First-principles data

* CdBeTe2 (space group I-42d, no. 122): DD-r2SCANH with spin-orbit coupling DD-r2SCANH minimum direct gap minus fundamental gap 0.02 eV
* Ag2SiO3 (space group P212121): DD-r2SCANH with spin-orbit coupling DD-r2SCANH minimum direct gap minus fundamental gap 0.00 eV
* Zn2BeO3 (space group Cc, no. 9): DD-r2SCANH with spin-orbit coupling DD-r2SCANH minimum direct gap minus fundamental gap 0.00 eV
* CdAl4As4S (space group R3m, no. 160): DD-r2SCANH with spin-orbit coupling DD-r2SCANH minimum direct gap minus fundamental gap 0.14 eV
* BaCa3Pb2O8 (space group Pm, no. 6): DD-r2SCANH with spin-orbit coupling DD-r2SCANH minimum direct gap minus fundamental gap 0.25 eV
* NaNb3O8 (space group P2_1/m, no. 11): DD-r2SCANH with spin-orbit coupling DD-r2SCANH minimum direct gap minus fundamental gap 0.02 eV
* PbTeO3 (space group P4_1, no. 76): DD-r2SCANH with spin-orbit coupling DD-r2SCANH minimum direct gap minus fundamental gap 0.21 eV
* LuAlO3 (space group Pnma): DD-r2SCANH with spin-orbit coupling DD-r2SCANH minimum direct gap minus fundamental gap 0.00 eV
* BiNbO4 (space group Pbcn, no. 60): DD-r2SCANH with spin-orbit coupling DD-r2SCANH minimum direct gap minus fundamental gap 0.11 eV
* In2Se5 (space group C2/m): DD-r2SCANH with spin-orbit coupling DD-r2SCANH minimum direct gap minus fundamental gap 0.21 eV
* BaTi4O9 (space group Pmmn, no. 59): DD-r2SCANH with spin-orbit coupling DD-r2SCANH minimum direct gap minus fundamental gap 0.25 eV
* ferroelectric LiNbO3 (space group R3c): DD-r2SCANH with spin-orbit coupling DD-r2SCANH minimum direct gap minus fundamental gap 0.09 eV
* CaZr(BO3)2 (space group R-3, no. 148): DD-r2SCANH with spin-orbit coupling DD-r2SCANH minimum direct gap minus fundamental gap 0.00 eV
* rhombohedral BaTiO3 (space group R3m, no. 160): DD-r2SCANH with spin-orbit coupling DD-r2SCANH minimum direct gap minus fundamental gap 0.32 eV
* HfZr3O8 (space group P-1, no. 2): DD-r2SCANH with spin-orbit coupling DD-r2SCANH minimum direct gap minus fundamental gap 0.06 eV
* Zn2SiO4-IV: DD-r2SCANH with spin-orbit coupling DD-r2SCANH minimum direct gap minus fundamental gap 0.00 eV
* SrCaS2 (space group P4/mmm, no. 123): DD-r2SCANH with spin-orbit coupling DD-r2SCANH minimum direct gap minus fundamental gap 0.00 eV
* K2NaInP2 (space group Ibam, no. 72): DD-r2SCANH with spin-orbit coupling DD-r2SCANH minimum direct gap minus fundamental gap 0.00 eV
* CuP2 (space group P21/c): DD-r2SCANH with spin-orbit coupling DD-r2SCANH minimum direct gap minus fundamental gap 0.01 eV
* Ag2HgSiSeS3 (space group Pc, no. 7): DD-r2SCANH with spin-orbit coupling DD-r2SCANH minimum direct gap minus fundamental gap 0.00 eV
* CdInAsS (space group R3m): DD-r2SCANH with spin-orbit coupling DD-r2SCANH minimum direct gap minus fundamental gap 0.00 eV
* Sr2Sc2O5 (space group Ima2): DD-r2SCANH with spin-orbit coupling DD-r2SCANH minimum direct gap minus fundamental gap 0.00 eV
* MgAl2SiN4 (space group I-42m, no. 121): DD-r2SCANH DD-r2SCANH minimum direct gap minus fundamental gap 0.20 eV
* LiAlCl4 (space group P2_1/c, no. 14): DD-r2SCANH DD-r2SCANH minimum direct gap minus fundamental gap 0.02 eV